Computed values

Formula; Space group; Case; Functional; Remark; Result
sodium metathioborate; R-3c, #167; Si substituting for B (Si_B); DD-RSH-CAM; -; "ε(0/+1) − Ev 2.55 eV; Ec − ε(0/+1) 2.09 eV; ε(-1/0) − Ev 2.80 eV; Ec − ε(-1/0) 1.85 eV"
chalcopyrite-type CuPN2; -; H interstitial (H_i); r²SCAN with HSE06 band edges; further charges may be stable; "ε(-1/+1) − Ev 2.18 eV; Ec − ε(-1/+1) 1.10 eV"
wurtzite beryllium oxide; P63mc, #186; oxygen–beryllium divacancy (V_O–V_Be); PBE0; -; "ε(+1/+2) − Ev 1.04 eV; ε(0/+1) − Ev 1.71 eV; ε(-1/0) − Ev 5.90 eV; ε(-2/-1) − Ev 6.25 eV"
MoDyO4Cl; C2/m, #12; Cl-on-O antisite (Cl_O), Wyckoff position 8j (0.2, 0.31, 0.15); HSE; 4f levels left out; "ε(0/+1) − Ev 2.27 eV; Ec − ε(0/+1) 1.53 eV"
SrSi7N10; Pc; O on N's site, site 2a at 0.2 0.16 0.33; HSE; -; "ε(-1/+1) − Ev 3.86 eV; Ec − ε(-1/+1) 1.47 eV"
Cu3N; Pm-3m; Dy on Cu's site; HSE; "further charges may be stable; 4f levels left out"; "ε(+1/+2) − Ev 0.79 eV; Ec − ε(+1/+2) 0.07 eV; ε(0/+1) − Ev 0.85 eV; Ec − ε(0/+1) 0.02 eV"
β-sodium gallate; -; Yb substituting for Na (Yb_Na); r²SCAN with HSE06 band edges; further charges may be stable; "ε(+1/+2) − Ev 2.49 eV; Ec − ε(+1/+2) 2.17 eV"
In4CdAs4Se; R3m, #160; Y substituting for Cd (Y_Cd); HSE; -; "ε(0/+1) − Ev 0.43 eV; Ec − ε(0/+1) 0.00 eV"
fergusonite yttrium niobate; -; H interstitial (H_i); HSE; further charges may be stable; "ε(-1/+1) − Ev 4.08 eV; Ec − ε(-1/+1) 1.16 eV"
Ba3S4I2; C2/c, #15; H interstitial (H_i); r²SCAN+rVV10 with HSE06 band edges; -; "ε(-1/+1) − Ev 1.18 eV; Ec − ε(-1/+1) 2.07 eV"
double perovskite lanthanum magnesium titanate; -; Al substituting for Ti (Al_Ti); r²SCAN with HSE06 band edges; -; "ε(-1/0) − Ev 0.84 eV; Ec − ε(-1/0) 4.10 eV"
ordered Mg0.5Hg0.5Se; Cm, #8; Se-site vacancy (V_Se), site at 0.31 0 0.44, multiplicity 2, Wyckoff letter a; r²SCAN+rVV10 with HSE06 band edges; further charges may be stable; "ε(0/+2) − Ev 0.84 eV; Ec − ε(0/+2) 0.66 eV"
Hf3GeO8; P-43m, #215; Ge-on-Hf antisite (Ge_Hf); r²SCAN with HSE06 band edges; -; "ε(0/+1) − Ev 0.92 eV; Ec − ε(0/+1) 5.18 eV; ε(-2/0) − Ev 3.92 eV; Ec − ε(-2/0) 2.19 eV"
In3Sc2YSe6; C2/m, #12; H interstitial (H_i); r²SCAN+rVV10 with HSE06 band edges; -; "ε(-1/0) − Ev 0.00 eV; Ec − ε(-1/0) 0.73 eV"
CdSiP2; I-42d; Co on Cd's site; HSE; -; "ε(-1/0) − Ev 1.55 eV; Ec − ε(-1/0) 0.46 eV"
CaGeSiO5; C2/c, #15; Si-on-Ge antisite (Si_Ge); r²SCAN with HSE06 band edges; -; "ε(0/+1) − Ev 1.22 eV; Ec − ε(0/+1) 4.50 eV"